Simulation summary

free-standing (100) slab of tetragonal (P42/nmc) Hf0.5Zr0.5O2 with 8 cation layers, indexed using lattice parameters 3.6, 3.6 and 5.2 Å, Hf planes alternating with Zr planes, 1 additional peroxidic O per 37 Å² on each of the two surfaces
functional: r²SCAN on r²SCAN+rVV10 geometries
remark: not checked against measurements
ΔE_bulk of the parent phase relative to the m-phase (P21/c): 113.7 meV per cation